{"formula": "ordered W₀.₂₅Mo₀.₇₅Te₂", "sg": "#25", "case": "(010) plane strained biaxially by +1.6%", "xc": "TASK", "direction-averaged hole mass m_h (harmonic mean) [m₀]": 1.103}
{"formula": "paraelectric LiNbO₃", "case": "4 GPa", "xc": "PBE", "direction-averaged hole mass m_h (harmonic mean) [m₀]": 1.796}